Computed values

r²SCAN gives the (2 1 0) facet of TlBa₂NbO₆ (space group No. 225) a surface energy of 1.04 J/m².